Calculated properties

r²SCAN+rVV10 gives the reaction SiH2CH3* + H* → SiH2* + CH4(g) (elimination from an adsorbed fragment; the group's CH3 leaves with the other site's H) at the two atoms of one dimer (Si-SiH2CH3 and Si-H) on otherwise H-covered Si(001)-2×1 (2.36 nm² cell) a ZPE correction to the barrier of -0.06 eV.